Simulation summary

[PBE+D3(BJ)] Ga₂AlP₂As (#156), substitutional lead impurity at the gallium site (Pb_Ga) (next to 1 As and 3 P), 1 in every 8 substituted (remark: doubtful: the moment doesn't fit the electron count, so bands are partly filled on this k-mesh): net spin moment of the cell = 0.523 μB, largest spin moment on one atom = 0.057 μB
[PBE+D3] CdZnNCl(11-20) (#160), slab thickness = 5.2 Å: electron affinity = 3.6 eV
[LDA] Mg₃Al₄ (#12): density of states within about 0.4 eV of the Fermi level = 0.392 states/eV per atom
[r²SCAN] In₃Al₃N₄P₂ (#156), substitutional germanium impurity at the aluminum site (Ge_Al) (next to 3 N), 11.1% Ge doping: lattice constant a = 3.541 Å, lattice constant c = 17.89 Å, mean distance from the doped site to its 3 nearest neighbours = 2.497 Å, change in volume per atom = 1.376 %
[LDA] AgAl (#187), neutral aluminum monovacancy (V_Al), periodic cell with 36 atoms: density of states within about 0.4 eV of the Fermi level = 0.236 states/eV per atom
[PET-OMat-S (machine-learned potential)] Ti₂ZrVO₈ (#21): highest zone-centre vibration of the computed cell = 745.5 cm⁻¹
[PBE+D3(BJ)] MoWSSe₃ (#156), neutral selenium monovacancy (V_Se) (site 3 of 3), periodic cell with 24 atoms: mean outward shift of the defect site's first shell of neighbours = -0.077 Å, largest shift of a host atom = 0.097 Å
[r2SCAN+rVV10] Ti₂TaNbRu₄ (#166), neutral antisite ruthenium on the tantalum sublattice (Ru_Ta), periodic cell with 32 atoms: density of states within about 0.4 eV of the Fermi level = 0.722 states/eV per atom
[HSE06] GaAl₂As₃ (#156), substitutional magnesium impurity at the gallium site (Mg_Ga), 1 in every 4 substituted (remark: doubtful: the k-mesh, or the interpolation on it, may be too coarse): computed widest gap near the Fermi level = 1.875 eV, net spin moment of the cell = 0.000 μB
[SevenNet-0 (machine-learned potential)] ScCu3In2O6 (C2/m): bulk modulus = 129 GPa
[HSE06] Pb3Sn2SSe4 (R3m), (11-20) surface, 8.5 Å film: electron affinity = 3.3 eV
[PBE] PdPtGeSi (#6) (remark: doubtful: it includes the strain energy of another functional's geometry): energy of mixing from Pt2GeSi and Pd2GeSi in the Pmc21 structure = -11.53 meV/atom